Computed values

Q: What does DFT-PBEsol give for B lattice diffusion in face-centred cubic Cu (remark: the same calculation in r2SCAN missed its lab check)?
A: The migration barrier of the interstitial B is 0.98 eV.